First-principles data

With r²SCAN+rVV10, we obtain for an isolated slab with 6 metal-atom layers built from bulk P42/nmc Hf₀.₅Zr₀.₅O₂ in the (001) orientation (Miller indices referred to a 3.6 × 3.6 × 5.2 Å cell, alternating Hf and Zr planes, 1 HF adsorbed per 26 Å² cell on each surface) (remark: not checked against measurements; the film left that phase as it relaxed, and what it became depends on the search) a (d_1,2 − d_bulk)/d_bulk for cation planes numbered from the surface (mean over both sides of the slab) of 1.6 %, a (d_2,3 − d_bulk)/d_bulk for cation planes numbered from the surface (mean over both sides of the slab) of 1.2 % and a (d_3,4 − d_bulk)/d_bulk for cation planes numbered from the surface (mean over both sides of the slab) of 1.5 %. Calculations on O substituting for one Nb atom at a depth of 4.6 Å in Nb(110) (oxygen relaxes away from the ideal site) with rev-vdW-DF2 yield a z(O) − z(top atoms of clean surface) of -4.61 Å, a distance of O from the ideal lattice position of 1.53 Å, a shortest O–Nb distance of 2.12 Å, a partial charge on O from Bader analysis of -1.28 e and a largest host-lattice atomic displacement u_max of 0.36 Å.